Computed values

a regular As-As bond with added H and F near the interface of Al2O3 on As-terminated In0.5Ga0.5As(001) (1.2 Å below the upper Al2O3/As-terminated In0.5Ga0.5As(001) interface (interface 1), in the In0.5Ga0.5As) was studied in r2SCAN (remark: one site in one model; includes a wider rearrangement of the stack; not checked against measurements), where its fixed-charge (q = +1) binding energy relative to free H and F atoms, positive if bound equals 6.58 eV, its fixed-charge (q = 0) binding energy relative to free H and F atoms, positive if bound equals 7.77 eV, its binding energy (positive if bound) relative to a free H atom and a free F atom (Fermi level at the VBM of In0.5Ga0.5As) equals 7.77 eV, its binding energy (positive if bound) relative to a free H atom and a free F atom (Fermi level at mid-gap of In0.5Ga0.5As) equals 7.77 eV and its binding energy (positive if bound) relative to a free H atom and a free F atom (Fermi level at the CBM of In0.5Ga0.5As) equals 7.77 eV. Within HISS, an O vacancy with added H and F near the interface of nitrided SiO2 on the polar faces of 4H-SiC (d = 0.9 Å into nitrided a-SiO2, interface 1 (4H-SiC Si face, (0001))) (remark: one site in one model; not checked against measurements) is found to have a fixed-charge (q = +2) binding energy relative to free H and F atoms, positive if bound of 9.27 eV, a fixed-charge (q = +1) binding energy relative to free H and F atoms, positive if bound of 8.22 eV, a fixed-charge (q = 0) binding energy relative to free H and F atoms, positive if bound of 8.53 eV, a binding energy (positive if bound) relative to a free H atom and a free F atom (Fermi level at the VBM of 4H-SiC) of 9.27 eV, a binding energy (positive if bound) relative to a free H atom and a free F atom (Fermi level at mid-gap of 4H-SiC) of 8.53 eV and a binding energy (positive if bound) relative to a free H atom and a free F atom (Fermi level at the CBM of 4H-SiC) of 8.53 eV.